{"formula": "BSb", "case": "2D form", "xc": "HSE06 hybrid DFT", "electron affinity χ [eV]": 4.1}
{"formula": "PbGePAs", "sg": "No. 8", "xc": "revPBE+D3(BJ)", "remark": "doubtful", "volume [Å³ per atom]": 21}
{"formula": "PtTe", "case": "2D form, two layers, parallel, Te over Te", "xc": "WC", "workfunction [eV]": 4.6}
{"formula": "Ni2Pd2Pt2CoMn", "sg": "No. 47", "case": "1 + 1 superlattice", "xc": "PET-OMat-S (machine-learned potential)", "Hill-averaged shear modulus G_H [GPa]": 79.36, "Hill Young's modulus E_H [GPa]": 205.3, "Poisson's ratio from the Hill-averaged bulk and shear moduli": 0.293, "polycrystalline P-wave velocity [km/s]": 4.622, "polycrystalline transverse sound velocity [km/s]": 2.500, "Debye temperature (elastic) [K]": 347.7}
{"formula": "In2AlGaSb4", "sg": "Pm", "case": "2 + 2 superlattice", "xc": "DFT (PBEsol)", "volume [Å³ per atom]": 32}
{"formula": "Ni2SeS", "sg": "No. 187", "case": "3 + 3 superlattice", "xc": "DFT (PBE)", "volume [Å³ per atom]": 14}
{"formula": "GaS", "case": "sheet, two layers, turned 180°, S over S", "xc": "revPBE+D3(BJ)", "electron affinity χ [eV]": 3.5}
{"formula": "Au3CuSn2Sb2", "sg": "P2/m", "case": "1 + 1 superlattice", "xc": "DFT (PBE)", "density of states within about 0.4 eV of the Fermi energy [states/eV per atom]": 0.406}
{"formula": "chalcopyrite AgAlS2", "sg": "I-42d", "xc": "PET-OMAD-S (machine-learned potential)", "ΔE_f [eV per atom]": -0.8}
{"formula": "Al4P3As", "sg": "No. 38", "xc": "DFT (PBE)", "density [g/cm3]": 2.663, "average nearest-neighbor distance [Å]": 2.395, "unit-cell parameter a [Å]": 3.933, "b [Å]": 7.865, "c lattice constant [Å]": 11.12, "mean separation ⟨d⟩ between aluminum and its 4 closest neighbors [Å]": 2.408}
{"formula": "HfZrSn2S6Se2", "sg": "P3m1", "case": "1 + 1 superlattice", "xc": "SevenNet-l3i5+D3(BJ) (machine-learned potential)", "ΔE_f [eV per atom]": -1.0}
{"formula": "CuPt-ordered AlGaAs2", "xc": "mBJ", "electron band mass [m_0]": 0.11}
{"formula": "Mg3SbAs", "sg": "No. 10", "case": "1 + 1 superlattice", "xc": "DFT (PBEsol)", "electron band mass [m_0]": 0.23}
{"formula": "Hf3CN", "sg": "No. 148", "xc": "DFT (PBE)", "calculated VBM–CBM gap [eV]": 0.0}
{"formula": "AlMgIr2Y2", "sg": "No. 51", "case": "1 + 1 superlattice", "xc": "DFT (PBEsol)", "density of states within about 0.4 eV of the Fermi energy [states/eV per atom]": 0.620}
{"formula": "W3Ta", "sg": "No. 166", "xc": "revPBE", "density of states within about 0.4 eV of the Fermi energy [states/eV per atom]": 0.399}
{"formula": "Ti2PBr", "sg": "No. 187", "xc": "PW91", "density of states within about 0.4 eV of the Fermi energy [states/eV per atom]": 0.533}
{"formula": "NiCoSi2Ge2", "sg": "No. 99", "case": "1 + 1 superlattice", "xc": "DFT (PBEsol)", "ΔE_f [eV per atom]": -0.4}
{"formula": "WSeTe", "case": "2D form, two layers, parallel, Te over W", "xc": "r2SCAN meta-GGA", "remark": "doubtful", "valence band maximum below the vacuum level [eV]": 5.5}
{"formula": "PbI2", "case": "2D form", "xc": "r2SCAN+D3(BJ)", "electron affinity χ [eV]": 3.6}
{"formula": "La4Sb2F4BrCl", "sg": "Pmm2", "case": "1 + 1 superlattice", "xc": "DFT (PBE)", "mean separation ⟨d⟩ between bromine and its 9 closest neighbors [Å]": 3.204}
{"formula": "B2CTe", "case": "2D form, two layers, parallel, B over Te", "xc": "rev-vdW-DF2", "unit-cell parameter a [Å]": 3.074, "average nearest-neighbor distance [Å]": 1.794, "geometric thickness (center to center of the outermost atoms) [Å]": 9.145, "distance between the centres of the two layers [Å]": 6.073}
{"formula": "NbZrTa2Si3Ge", "sg": "No. 6", "case": "1 + 1 superlattice", "xc": "MACE-MPA-0 (machine-learned potential)", "volume [Å³ per atom]": 17}
{"formula": "Pb2Cd2Se2TeS", "sg": "Pc", "case": "2 + 2 superlattice", "xc": "DFT-LDA", "volume [Å³ per atom]": 25}